When ordered Hf0.75Zr0.25S1.25Se0.75 (space group Pm) (+4.5% [100] uniaxial strain, lateral dimensions fixed) is calculated with PET-OMAD-S+D3(BJ) (machine-learned potential), the energy relative to the unstrained cell is 16.42 meV/atom and the uniaxial stress, positive in tension is 5.401 GPa.